| crystal | symmetry | case | theory | elastic Debye temperature θ_D [K] |
|---|---|---|---|---|
| TiRhCu2Ni2 | Imm2, orthorhombic | 1 + 1 superlattice | HSE06 | 419.3 |
| CsKRuI6 | F-43m | 1 + 1 superlattice | SevenNet-l3i5 (machine-learned potential) | 81.12 |